DFT results

| Compound | Symmetry | Case | Method | Remark | Result |
|---|---|---|---|---|---|
| RuH2(PF3)4 adsorbed on Al-terminated RuAl(100) | - | - | detailed balance with unit sticking on rev-vdW-DF2 | this method missed its lab check on binding energies; some starts fell apart, so it may be short-lived | log10 of the desorption rate constant in s⁻¹ at 200 °C 11.5; log10 of the desorption rate constant in s⁻¹ at 300 °C 12.5; log10 of the desorption rate constant in s⁻¹ at 400 °C 13.3 |
| indium phosphide | F-43m | (111) coherent twin boundary, rotational twin, 3% compressive strain normal to the plane, including the work against the corresponding constant stress, periodic images 36 Å apart | HSE06 on r2SCAN geometries | not checked against measurements; a shift away from the gap comes only from the repetition | computed BGN -0.018 eV; ΔE_v relative to the perfect crystal -0.006 eV; conduction band offset relative to the perfect crystal (positive upward) 0.012 eV |
| aqueous reaction H2O + Si(OH)3(OSiF(OSi(OH)3)2) → Si(OH)4 + Si(OH)3(OSiF(OH)(OSi(OH)3)) | - | 1 mol dm⁻³ in pure water, undissociated forms, no explicit solvent | ωB97M-V/C-PCM//B3LYP-D4 | checked against only a few measurements | ΔG_rxn at 25 °C 10.3 kJ/mol |
| the 180° domain wall on (11-20) in wurtzite CuI | - | the armchair inversion boundary, at -3% biaxial strain across the polar axis | HSE06 on r2SCAN+rVV10 geometries | not checked against measurements; small changes of the gap are unreliable | computed energy band gap (of a single domain, on the supercell's k-mesh) 2.61 eV; computed energy band gap (with the walls, on the supercell's k-mesh) 2.54 eV; VBM energy measured from the VBM of a single domain -0.04 eV; ΔE_c relative to a single domain -0.12 eV |
| the first intermediate in the aqueous cleavage of the Si-Si bond of SiH2(OH)-SiH3 (a cluster model of silicon) by OH⁻ | - | 3 further explicit waters, etchant at 1 mol/L, associative path; at this point: adduct | B3LYP-D4/C-PCM | - | d(Si–Si) for the bond to the leaving group 2.370 Å |
| TiN(100) (clean surface) | - | F atom (bonded to Ti of the surface) of the adsorbed product of the step MoF6 → MoF5* + F*, surface coverage 0.86 nm⁻² | r2SCAN ΔSCF on r2SCAN+rVV10 geometries | not checked against measurements; the program warned about the relaxation's electronic state; may be in another magnetic state; the product may have lower forms | F 1s BE shift, initial-state part (adsorbate-free surface WF added, reference: F bonded to Mo in gas-phase MoF6) -4.16 eV |
| amorphous In-Ga-Zn oxide (In:Ga:Zn = 4:2:3) | - | O atom (bonded to 3 In; 2.37 Å from the defect) at interstitial H (charge +1; as a hydroxyl; nearest metals In at 2.6 Å, In at 2.7 Å, Zn at 2.9 Å, In at 3.2 Å and In at 3.3 Å) | HSE06 on r2SCAN geometries | such values missed their lab check; a learned potential made the glass | ¹⁷O C_Q 3.35 MHz |
| beta-silicon nitride | - | substitutional vanadium on the Si site | DD-RSH-CAM | less sure for a partly filled d or f shell; this method missed its lab check | E(+1/0) - E_VBM 1.19 eV; E_CBM - E(+1/0) 5.69 eV; E(0/-1) - E_VBM 2.79 eV; E_CBM - E(0/-1) 4.09 eV; E(-1/-2) - E_VBM 5.73 eV; E_CBM - E(-1/-2) 1.15 eV |
| a-InGaZnO (In:Ga:Zn = 10:1:1) | - | O atom (bonded to 4 In; 3.00 Å from the defect) at an O vacancy holding two H (charge 0; as two H on metals; the missing O was bonded to 3 In; nearest metals In at 1.7 Å, In at 2.3 Å, In at 2.3 Å, In at 3.1 Å and In at 3.6 Å) | DFT (r2SCAN) | not checked against measurements; a learned potential made the glass; with the core hole its sign may differ | O 1s BE shift (initial state only) vs. mean O BE of the defect-free film 0.14 eV; defect-induced initial-state shift in the O 1s binding energy of the same atom 0.09 eV |
| the reaction Ru(cymene)(chd)* → Ru(cyclo[C(C(CH3)2)CHCHC(CH3)CHCH])(chd)* + H* on Ru(10-11) | - | chd: 1,3-cyclohexadiene, cymene: p-cymene | r2SCAN+rVV10//rev-vdW-DF2 | the same calculation in rev-vdW-DF2 missed its lab check | activation energy (E_a) relative to the adsorbed reactant state 0.27 eV; E_a,app (from the gas-phase reactant) -2.23 eV |
| methyl-functionalized amorphous SiO2 (model of SiOCH) with 2.8 Si-CH3/nm² and 1.4 OH/nm² | - | reaction O-H* + MoCl5 → O-MoCl4* + HCl, supercell area 1.45 nm², p_gas = 10 Pa | transition-state theory on HSE06-D3(BJ)//r2SCAN+rVV10 | r2SCAN+rVV10 missed its lab check on sticking probabilities; one patch of a glass that a learned potential made; the slab may have a lower form | log10 of the net rate per site in s⁻¹ at 150 °C, ignoring competing reactions 2.2; log10 of the net rate per site in s⁻¹ at 250 °C, ignoring competing reactions 1.5; log10 of the net rate per site in s⁻¹ at 350 °C, ignoring competing reactions 1.1; log10 of the net rate per site in s⁻¹ at 450 °C, ignoring competing reactions 0.8 |
| HfZrO4 | Cmmm | P on Zr's site | DD-RSH-CAM | this method missed its lab check | E(+1/-1) - E_VBM 4.45 eV; E_CBM - E(+1/-1) 2.00 eV |